First-principles data

* elementary step CH2CH* + * → C2H2* + H* on Rh(100): RPBE//rev-vdW-DF2 forward barrier Ea,fwd, referenced to the adsorbed reactant 0.12 eV
* elementary step SiH2F* + * → SiHF* + H* on Pt(111): r2SCAN+rVV10//rev-vdW-DF2 (remark: the same calculation in rev-vdW-DF2 missed its lab check; the saddle is mainly another motion than the bond's breaking) forward barrier Ea,fwd, referenced to the adsorbed reactant 0.01 eV
* elementary step (CH3)3CNH2* ⟶ CH3C(CH2)(CH3)NH2* + H* on a Ru(0001) surface precovered with 2,4-dimethylpentadienyl (C7H11) at 1.3 nm⁻², 1.59 nm² cell, dmpd: 2,4-dimethylpentadienyl: optB88-vdW//rev-vdW-DF2 (remark: the same calculation in rev-vdW-DF2 missed its lab check on clean surfaces' barriers) forward barrier Ea,fwd, referenced to the adsorbed reactant 0.82 eV
* reaction Ir(EtCp)(chd)* → Ir(chd)* + (EtCp)* on Ir(211) precovered with 5.5 H per nm², 1.82 nm² cell, chd: 1,3-cyclohexadiene: rev-vdW-DF2 (remark: this method missed its lab check on clean surfaces' barriers; an adsorbate's ring lies on the surface, and has nearly left its metal) forward barrier Ea,fwd, referenced to the adsorbed reactant 0.17 eV